Simulation summary

| Crystal | Case | Method | Remark | Result |
|---|---|---|---|---|
| asymmetric 43.2° grain boundary (5 -8 4)/(-10 -2 1) (Σ35) in bcc W | - | PBEsol + Landauer transport | the same calculation in r2SCAN missed its lab check | Sharvin-corrected specific resistance 1.36 fΩ m²; 1 − T̄ for electrons incident from the (5 -8 4) grain (T̄ = mean transmission probability) 55.1 %; 1 − T̄ for electrons incident from the (-10 -2 1) grain (T̄ = mean transmission probability) 57.1 %; Landauer G/A 0.4121 ×10¹⁵ S/m² |
| non-crystalline GeS2 | reaction Ge-S + HF → Ge-F + H-S of one molecule with one Ge-S bond, representative scissile bond of 2.27 Å, attacked Ge center 4-fold coordinated by S, departing S 2-fold by Ge with a bond angle of 82° | transition-state theory on r2SCAN+rVV10 | not checked against measurements; a learned potential made the glass; may be several orders of magnitude too high; no tunnelling or back reaction | log10 of the first-order rate constant in s⁻¹ at 25 °C for a molecule adjacent to the bond -7.6; log10 of the rate in s⁻¹, normalized per bond, at the equilibrium gas loading for 1 bar and 25 °C -9.7 |
| encounter complex for gas-phase conversion of MoI4 and SiH2Cl2 into MoClI3 and SiH2ClI by ligand exchange | triplet electronic state | ωB97X-D3(BJ) | - | Mo-I bond length (bond that breaks during the reaction) 2.53 Å; Mayer bond order (MBO) of the Mo–I bond cleaved during the reaction 1.25; Si-Cl bond length (bond that breaks during the reaction) 2.04 Å; Mayer bond order (MBO) of the Si–Cl bond cleaved during the reaction 1.14; Mo-Cl internuclear distance for the bond formed in going from reactants to products 3.82 Å; bond order (Mayer) of the Mo–Cl bond formed on going from reactants to products 0.04 |
| hydroxylated α-Al2O3(0001), with 15.3 bridging OH per nm² | surface O atom (bonded to 2 Al, and to Si of the adsorbate; 0.1 Å above the adsorbate-free surface's top heavy atom) beside the adsorbed product of the step O-H* + SiH2I2 → O-SiH2I* + HI, coverage 0.73 per nm² | HSE06 ΔSCF on r2SCAN+rVV10 geometries | its lab check passed, but had no case like this; the product may have lower forms | binding energy Eb of the oxygen 1s level with respect to the vacuum level of the surface without adsorbates (calibrated to one measured line) 535.24 eV; ΔEB(O 1s) relative to the substrate line 1.09 eV |
| interstitial O at the coincidence interface of Si-terminated NiSi2(111) with Si-terminated 3C-SiC(111) | most stable interstitial site, one solute atom per 1.13 nm², matched at 9:13 surface cells, rotated by 13.9°, SiC strained by 2.9% and 2.9% | r2SCAN meta-GGA | not checked against measurements; an idealized interface, with no sites tried inside the SiC | interstitial segregation energy with respect to bulk NiSi2 (negative if segregation is exothermic) -2.30 eV |
| a-Ga-Zn-O (Ga:Zn = 5:1) containing an H_i defect | 174-atom supercell, sample 5 | r2SCAN meta-GGA | a learned potential made the glass; not checked against measurements; the RPA puts such levels lower in energy | conduction band minimum minus the (+1/-1) transition level from the lowest formation energy over sites in each charge state (only the hydride included for -1) -0.33 eV; (+1/-1) charge transition level below the conduction band minimum, between the most stable site of each charge state -0.25 eV |
| amorphous In-Ga-Zn-O (In:Ga:Zn = 2:2:1) | O atom (bonded to 3 In and 1 Zn; 3.57 Å from the defect) at interstitial H (charge -1; as H on metal; nearest metals Ga at 1.6 Å, In at 1.9 Å, Ga at 2.7 Å, Zn at 3.1 Å and Ga at 3.2 Å) | r2SCAN meta-GGA | not checked against measurements; a learned potential made the glass; usually not the lowest form at this charge; without the cell's charged background, about 0.2 eV higher per unit of positive charge; with the core hole its sign may differ | O 1s BE shift (initial state only) vs. mean O BE of the defect-free film 0.14 eV; O 1s BE shift (initial state only, same atom, defective minus pristine) -0.17 eV |
| single Cu adatom on Cu(100) with 25% of the surface-layer atoms replaced by Ge | - | r2SCAN+rVV10 | the added element's arrangement is assumed | energy change on exchange with a surface atom -0.332 eV |